Computed values

Within r2SCAN, a nanosheet of Ta₂S is found to have a calculated highest occupied to lowest unoccupied eigenvalue gap of 0.000 eV.
An antimony dopant on a zinc site (site 3 of 3) in alpha-Zn₃P₂ (P4₂/nmc) (1 in 24) was studied in HSE06, where its calculated highest occupied to lowest unoccupied eigenvalue gap equals 0.000 eV.